We ran HSE06 on triclinic ZnGa₂S₄ (space group #2) and found that its calculated Eg^dir is 2.98 eV.

We ran HSE06 on trigonal Gd₃In₅O₁₂ (space group #157) and found that its calculated Eg^dir is 2.80 eV.